GeSiCSn (space group P3m1), +3.6% uniaxial strain along [0001], other dimensions held by MACE-MPA-0 (machine-learned potential) → strain energy per atom 10.74 meV/atom, uniaxial stress (tension positive) 4.606 GPa
MgZn2O3 (space group Cm), +1.2% biaxial strain in the (100) plane by PBEsol → strain energy per atom 1.799 meV/atom, avg. in-plane stress (+ = tension) 2.156 GPa
Al7As8Ga (space group P-4m2, #115), (001)-plane biaxial strain: +3%, cell clamped out of plane by PET-OMat-S+D3(BJ) (machine-learned potential) → strain energy per atom 19.56 meV/atom, avg. in-plane stress (+ = tension) 4.306 GPa
bismuth(III) sulfide, nanosheet, under an in-plane biaxial strain of +1.2% by rSCAN → strain energy per atom 2.275 meV/atom, average in-plane stress (tensile positive) 1.152 N/m
MoW7 (space group C2/m, #12), ε_biax = +1% in the (001) plane by PET-OMAD-S (machine-learned potential) → strain energy per atom 4.370 meV/atom, avg. in-plane stress (+ = tension) 4.435 GPa
titanium dioxide (space group P6_222, #180), ε_biax = -1% in the (10-10) plane by PET-OMat-S (machine-learned potential) → strain energy per atom 1.149 meV/atom, avg. in-plane stress (+ = tension) -0.880 GPa
MoPZr (space group P-62m, #189), ε_biax = +0.8% in the (0001) plane by CHGNet 0.3.0 (machine-learned potential) → strain energy per atom 1.275 meV/atom, avg. in-plane stress (+ = tension) 1.445 GPa
Cs2F12Zn3Zr (space group R-3m, #166), (0001)-plane biaxial strain: +3.6%, cell clamped out of plane by SevenNet-l3i5 (machine-learned potential) → strain energy per atom 14.78 meV/atom, avg. in-plane stress (+ = tension) 3.442 GPa
KPZn (space group P6_3/mmc, #194), ε_biax = +2% in the (0001) plane by revPBE → strain energy per atom 7.425 meV/atom, avg. in-plane stress (+ = tension) 2.259 GPa
CuF4In (space group Cmmm, #65), [010], [100] shear strain component = +5.4% by SevenNet-0 (machine-learned potential) → strain energy per atom 0.496 meV/atom, shear component of the stress tensor 0.296 GPa
AsClMg2 (space group P3m1, #156), ε_biax = +2.4% in the (0001) plane by MACE-MPA-0+D3(BJ) (machine-learned potential) → strain energy per atom 8.145 meV/atom, avg. in-plane stress (+ = tension) 2.288 GPa
hexagonal Mg2Ni (space group P6222), +1% biaxial strain in the (11-20) plane by MACE-MPA-0 (machine-learned potential) → strain energy per atom 1.274 meV/atom, avg. in-plane stress (+ = tension) 1.165 GPa
AsGa2P (space group Cm, #8), ε_biax = +2.4% in the (010) plane by GFN1-xTB (tight binding) → strain energy per atom 10.45 meV/atom, avg. in-plane stress (+ = tension) 2.774 GPa
IGZO (space group R3m, #160), uniaxial [0001] strain of +1.5% by CHGNet 0.3.0 (machine-learned potential) → strain energy per atom 1.183 meV/atom, uniaxial stress (tension positive) 2.059 GPa
Hf3Se8Zr, nanosheet, +1.5% uniaxial strain along the shortest lattice vector by PET-MAD-S 1.6 (machine-learned potential) → strain energy per atom 1.707 meV/atom, uniaxial stress as force per unit width (positive for tension) 0.895 N/m
AgAu2Sn (space group P-6m2, #187), ε_biax = +2% in the (0001) plane by PET-OMAD-S (machine-learned potential) → strain energy per atom 5.617 meV/atom, avg. in-plane stress (+ = tension) 2.163 GPa
GeHfSiTe8Zr, nanosheet, -1% uniaxial strain along the shortest lattice vector by SevenNet-l3i5 (machine-learned potential) → strain energy per atom 0.431 meV/atom, uniaxial stress as force per unit width (positive for tension) -0.371 N/m
Cu3S3SeV (space group R3m, #160), (0001)-plane biaxial strain: +2.25%, cell clamped out of plane by SevenNet-l3i5 (machine-learned potential) → strain energy per atom 5.507 meV/atom, avg. in-plane stress (+ = tension) 1.847 GPa
BrClCu2 (space group P3m1, #156), (0001)-plane biaxial strain: +1.6%, cell clamped out of plane by PET-MAD-S 1.6 (machine-learned potential) → strain energy per atom 3.805 meV/atom, avg. in-plane stress (+ = tension) 1.759 GPa
GeO6Si2 (space group C222, #21), uniaxial [001] strain of -2.25% by LDA → strain energy per atom 1.701 meV/atom, uniaxial stress (tension positive) -1.545 GPa
Al10CoMo (space group R-3, #148), (0001)-plane biaxial strain: +2.4%, cell clamped out of plane by EAM (force field) (remark: doubtful: it relaxed to a cell whose proportions differ from the given one's by over 8%) → strain energy per atom 10.62 meV/atom, avg. in-plane stress (+ = tension) 4.005 GPa
AsGaInSb (space group R3m, #160), ε_biax = +3% in the (10-10) plane by MACE-MPA-0 (machine-learned potential) → strain energy per atom 12.95 meV/atom, avg. in-plane stress (+ = tension) 2.260 GPa
Nb2O8ScY (space group P1, #1), uniaxial [010] strain of -1.5% by MACE-MPA-0 (machine-learned potential) → strain energy per atom 1.584 meV/atom, uniaxial stress (tension positive) -2.803 GPa
Mo2S3Se (space group Imm2), +3% biaxial strain in the (001) plane, other dimensions held by GFN1-xTB (tight binding) (remark: doubtful: it relaxed to a cell whose proportions differ from the given one's by over 8%) → strain energy per atom 11.00 meV/atom, avg. in-plane stress (+ = tension) 2.902 GPa